Calculated properties

Compound & Space group & System & Functional & Remark & Change in net spin moment caused by a single vacancy [Bohr magnetons] \\
\hline
Nd$_5$Ir$_3$ & #130 & neutral Ir vacancy defect & DFT (r2SCAN) & 4f moments left out & 0.00 \\